Calculated properties

r2SCAN+rVV10 gives a shorted capacitor of polar (Pca21) HfO2 (001) between Mo(110) electrodes (8 cation planes thick, bcc Mo strained to fit the film, abrupt single-domain model, polarization counted from cubic fluorite, with 1/2 O added and 1/2 H added for each outermost cation at its top interface, polarized toward the top interface, planes counted from the interface that the polarization points away from) (remark: not checked against measurements) a mean cation Bader charge in cation plane 7 of 2.65 e and a mean cation Bader charge in cation plane 8 of 2.50 e.
r2SCAN+rVV10 predicts that polar Pca2₁ ZrO2 with cation-site fractions of 3.12% Ge and 3.12% Ce (zero pressure, single Zr30GeCeO64 SQS realization, uniform (no nucleation or domain walls) switching through the tetragonal phase) has a volume per cation site (at the transition state) of 34.22 Å³ and a theoretical band gap (at the transition state) of 2.53 eV.
r2SCAN + transition-state theory with a kT/h prefactor predicts that a Si dangling bond (backed by one Ge, one O and one Si) near the interface of HfO2/SiO2 on Si0.75Ge0.25(001) strained to Si (0.6 Å into the Si0.75Ge0.25 from interface 1, the upper (001) face of Si0.75Ge0.25 against SiO2, total charge 0, reaction: Si-F → bare Si + F in a nearby bond) (remark: one path at one site in one model; the bonds that change differ from those named; a higher saddle may be missing; more than one step, with one saddle converged; a lower spin state wasn't relaxed; not checked against measurements) has a log10 of the forward rate per second (at 125 °C) of -23.5, a log10 of the forward rate per second (at 400 °C) of -8.4, a log10 of the reverse rate per second (at 125 °C) of 5.3 and a log10 of the reverse rate per second (at 400 °C) of 8.7.
PBE0-D3(BJ) on r2SCAN+rVV10 geometries gives the reaction Zr-O + NH3 → Zr-NH2 + H-O of one molecule with one Zr-O bond in amorphous ZrSiO4 (at one 1.98 Å bond picked for a low transition state, with the attacked Zr bonded to 6 O, and the leaving O to 2 Zr at an angle of 103° to the bond) (remark: barely checked against measurements; a learned potential made the glass; other bonds change too; probably about 0.2 eV too low, to judge by coupled cluster on molecules; the search is unsure in glasses with a metal; the attacked bond doesn't fully break) a transition-state energy (relative to the free gas and the empty glass) of 0.05 eV and an activation barrier (from the molecule's lowest state beside the bond) of 1.28 eV.
a mean-field microkinetic model on rev-vdW-DF2 (worse than guessing on published processes) predicts that thermal Mo ALD (Mo(N(CH3)2)4 + Si2H6) on Mo(110) (doses: 10 Pa for 2 s then 100 Pa for 10 s, with 5 s purges) (remark: this model missed its lab check; the model has no sink for the precursor's carbon, so any that stays limits growth; saturation is unsure, as dense layers rebuild the surface; no growth of Mo, with solid SiC favoured; that may be false, as this functional puts deposition too far uphill) has a net Mo growth per cycle (400 °C) of 0.00 atoms/nm².
DFT-HSE06 gives yttrium atom replacing molybdenum next to a missing tellurium atom in a free-standing 2H-MoTe2 monolayer (remark: the spin is unsure; may be a broken-symmetry spin state; such sites, shapes and spins missed their lab check) a net spin moment (charge +1) of 0.0 μB.
r2SCAN-D4/SMD//B3LYP-D4 gives aqueous silicon–hydrogen bond oxidation in the Si(GeH3)3–H cluster model of SiGe with H2O2 as the oxidant (with 3 extra explicit solvent waters and 1 molar etchant, an alternative (concerted oxidation) to the lowest-lying pathway found) (remark: this method missed its lab check) a Gibbs energy barrier at 25 °C (largest rise from the reactants or any minimum reached first) of 110.5 kJ/mol.
DD-r2SCAN gives an O vacancy defect next to Hf substituting for Ge in alpha-quartz GeO2 (P3121) (most stable geometry for each charge state) (remark: the pair may not be bound; its two charges lie on unlike sites or axes; not checked against measurements) a transition level above valence band (+2/0) of 4.58 eV, a pressure coefficient of the transition level's height above the valence band (+2/0) of 5 meV/GPa and a pressure coefficient of the transition level's depth below the conduction band (+2/0) of 42 meV/GPa.
RPBE on rescaled r2SCAN geometries gives cleavage through a sheet of Al on Ta sites in the (10-10) plane of TaN (P-6m2) (WC-type, Al at 2.95 atoms/nm² (1 per 4 primitive cells of the plane), neutral cell, cleavage between planes 1.70 Å apart, N outermost on one fracture face and Ta on the other) (remark: not checked against measurements; may be of another magnetic state; the clean faces are a reconstruction, which may need heat to form) a change in the relaxed work of separation per Al atom (its segregation energy from the crystal to the new surface, negative if it embrittles) of -1.07 eV, a relative change in the relaxed work of separation (from the pure crystal's) of -17.1 % and a relaxed work of separation (both faces together) of 2.42 J/m².
rev-vdW-DF2 predicts that the reaction Rh(C2H4)2(acac)* → Rh(C2H4)2* + acac* on Rh(111) precovered with 5.1 C2H5 per nm² (1.57 nm² cell, acac: acetylacetonate) (remark: this method missed its lab check on clean surfaces' barriers; DFT didn't follow the whole path) has an activation barrier from the adsorbed reactant of 2.69 eV and an energy of the transition state relative to the gas-phase reactant of 2.00 eV.
PBE0-D3(BJ)//ωB97X-D3(BJ) gives the oxidative addition reaction Pt(CH3)2(CO)2 + Si2H6 → Pt(SiH3)2(CH3)2(CO)2 in the gas phase (remark: the same calculation in ωB97M-V missed its lab check on activation energies) an activation enthalpy at 298 K (from separated reactants, singlet path) of 79.0 kJ/mol.
HSE06 ΔSCF on r2SCAN geometries gives a Ga atom (with a share of the trapped electrons; neighbours O at 1.90, 1.90, 1.93 and 1.95 Å; nearest metal In at 2.96 Å; 1.85 Å from the defect) at an O vacancy (charge 0; the missing O was bonded to 3 In and 1 Ga; nearest metals In at 1.7 Å, Ga at 1.8 Å, In at 2.2 Å, In at 2.6 Å and Ga at 3.0 Å) in a-In-Ga-O (cation ratio In:Ga = 1:1) (remark: not checked against measurements; a learned potential made the glass) a core-level Ga 2p binding-energy shift (relative to its element's mean in the defect-free film) of -0.63 eV.
HSE06 on r2SCAN geometries gives an O atom (bonded to 4 In; 3.77 Å from the defect) at an O vacancy holding one H (charge -1; as H on metal; the missing O was bonded to 3 In and 1 Ga; nearest metals Ga at 1.6 Å, In at 1.8 Å, In at 2.3 Å, In at 2.7 Å and In at 3.4 Å) in a-In–Ga–Zn–O with cation ratio In:Ga:Zn = 3:1:1 (remark: such values missed their lab check; a learned potential made the glass; metals trap two of the electrons, and in HSE06 such forms are almost never as stable as charge +1) a quadrupole coupling C_Q of ¹⁷O of 5.63 MHz.
r2SCAN+rVV10 predicts that the band of the O-H stretch of OH bonded to Hf (one mode per cell) at the reacting site after the step Hf-O-H* + GaMe3 → Hf-O-GaMe2* + CH4 (earlier: HfCl4 binds at O-H and loses Cl as HCl, then H2O replaces the grafted group's Cl with OH, releasing HCl (three times)) on α-cristobalite SiO2(101) with 4.9 single silanols per nm² (1.6 nm² cell) (remark: such values missed their lab check in r2SCAN+rVV10; the product may have lower forms) has a harmonic wavenumber of 3856 cm-1, an anharmonic wavenumber (Morse estimate) of 3670 cm-1 and a harmonic wavenumber with D in place of H of 2809 cm-1.
transition-state theory with Eckart tunneling on PW6B95-D3(BJ)//ωB97X-D3(BJ) gives the gas-phase ligand exchange VCl4 + SiH3N(CH3)2 → V(N(CH3)2)Cl3 + SiH3Cl (remark: not checked against measurements) a log10 of the rate constant in cm³ molecule⁻¹ s⁻¹ (100 °C, high-pressure limit) of -18.8, a log10 of the rate constant in cm³ molecule⁻¹ s⁻¹ (200 °C, high-pressure limit) of -18.2, a log10 of the rate constant in cm³ molecule⁻¹ s⁻¹ (300 °C, high-pressure limit) of -17.7 and a log10 of the rate constant in cm³ molecule⁻¹ s⁻¹ (400 °C, high-pressure limit) of -17.3.
ωB97M-V/SMD//B3LYP-D4 gives the Si-Si bond-breaking attack of HF2⁻(aq) on the Si(SiH3)F2-SiH3 cluster model of silicon (1 M etchant, 2 more waters treated explicitly, associative channel) (remark: this method missed its lab check; in ωB97M-V/SMD it lies below a neighboring minimum, so is no barrier from that side) a Gibbs energy of the first transition state relative to the separated reactants (Si-F forms, 25 °C) of 14.2 kJ/mol and a Gibbs energy of the third transition state relative to the separated reactants (Si-O forms and 3 H transfers, 25 °C) of 47.0 kJ/mol.
LAK with a full core hole on r2SCAN geometries predicts that an O atom (neighbours Ga at 1.84 Å (which has 4 O), Zn at 1.94 Å (4 O), Zn at 2.20 Å (5 O), Zn at 2.40 Å (5 O); 3.26 Å from the defect) at an O vacancy (charge +2; the missing O was bonded to 2 In and 2 Zn; nearest metals Zn at 2.4 Å, In at 2.6 Å, Zn at 2.6 Å, In at 2.7 Å and In at 3.3 Å) in a-In–Ga–Zn–O with cation ratio In:Ga:Zn = 5:1:3 (broadening of 1 eV, energy axis shifted so the ZnO peak matches experiment) (remark: such values missed their lab check; a learned potential made the glass; includes a lasting rearrangement of the glass) has an onset of the O K-edge absorption (where the cross-section reaches 0.25 Mb) of 531.35 eV, a centroid of the O K-edge absorption (over 528 to 548 eV) of 538.25 eV, a peak energy of the O K-edge absorption (1st of 2 peaks) of 534.8 eV and a peak energy of the O K-edge absorption (2nd of 2 peaks) of 537.6 eV.
transition-state theory with Eckart tunneling on CCSD(T)//ωB97X-D3(BJ) predicts that the gas-phase abstraction pathway from SiCl(CH3)3 + CH3 to SiCl(CH2)(CH3)2 + CH4 (remark: this method's rates of abstraction were about tenfold off measurements) has a log10 of the rate constant in cm³ molecule⁻¹ s⁻¹ (100 °C, high-pressure limit) of -19.2, a log10 of the rate constant in cm³ molecule⁻¹ s⁻¹ (200 °C, high-pressure limit) of -18.0, a log10 of the rate constant in cm³ molecule⁻¹ s⁻¹ (300 °C, high-pressure limit) of -17.2 and a log10 of the rate constant in cm³ molecule⁻¹ s⁻¹ (400 °C, high-pressure limit) of -16.5.
HSE06 ΔSCF on r2SCAN geometries gives a Zn atom (neighbours O at 1.94, 2.02 and 2.06 Å; H at 1.74 Å; nearest metal Zn at 2.75 Å; 1.74 Å from the defect) at an O vacancy holding one H (charge -1; as H on metal; the missing O was bonded to 1 In and 3 Zn; nearest metals Zn at 1.9 Å, Zn at 2.1 Å, Zn at 2.1 Å, In at 2.2 Å and Zn at 3.1 Å) in a-In-Zn-O (cation ratio In:Zn = 1:3) (remark: not checked against measurements; a learned potential made the glass; it may ionize in a larger cell; metals trap two of the electrons, and in HSE06 such forms are almost never as stable as charge +1; without the cell's charged background, about 0.2 eV higher per unit of positive charge) a core-level Zn 2p binding-energy shift (relative to its element's mean in the defect-free film) of 0.10 eV.
DFT-PBEsol gives polar orthorhombic (Pca21) Hf0.5Zr0.5O2 with La on 3.12% of the cation sites and F on 1.56% of the anion sites (stress-free, single Zr16Hf15LaO63F special quasirandom structure, collective polarization reversal through the Pbcm intermediate with oxygen crossing the cation planes) (remark: the same calculation in r2SCAN+rVV10 missed its lab check; real films switch at far lower fields) an intrinsic coercive field from the path's steepest slope (forward) of 15.8 MV/cm and an intrinsic coercive field from the path's steepest slope (backward) of 15.9 MV/cm.
ωB97M-V/C-PCM//B3LYP-D4 gives the aqueous cleavage of the Si-Si bond of SiH3-SiH3 (a cluster model of silicon) by HF (4 further explicit waters, etchant at 1 mol/L, associative path) (remark: this method missed its lab check; a structure keeps a stray imaginary mode) a Gibbs energy of the second transition state relative to the separated reactants (Si-Si breaks and H transfer, 25 °C) of 106.7 kJ/mol.
HSE06 on r2SCAN+rVV10 geometries gives a cell of 16 MgO formula units in the NaCl structure with 2 Zn substituting for Mg (one special quasirandom structure, stress-free) (remark: not checked against measurements) an energy relative to 0.875 rock-salt MgO + 0.125 wurtzite ZnO of 30.6 meV per formula unit.
harmonic transition-state theory on optB88-vdW//rev-vdW-DF2 gives the decomposition of N2H4* to NH2NH* + H* over Ir(211) in the presence of coadsorbed cyclopentadienyl (Cp) at 1.6 nm⁻² (in-plane cell area 1.82 nm²) (remark: the same calculation in rev-vdW-DF2 missed its lab check on clean surfaces' barriers; any barrier to entering the layer is left out) a log10 of the reaction probability per collision from the gas (300 °C, if the layer doesn't block it) of 0.0.
PBE0-D3(BJ) on r2SCAN+rVV10 geometries predicts that the reaction Si-O + H2S → Si-SH + H-O of one molecule with one Si-O bond in Si30C10O55H30 model of organosilicate glass (SiCOH) with a methyl-to-silicon ratio of 1:3 (one site chosen for a low-lying TS, d(Si–O) = 1.62 Å, ∠Si–O–Si = 122°, 4 O on the attacked Si, 2 Si on the leaving O) (remark: the same calculation in r2SCAN+rVV10 missed its lab check on reaction energies; the glass is a bond-switching model) has a reaction energy (from the free gas and the empty glass, negative if favourable) of 0.37 eV.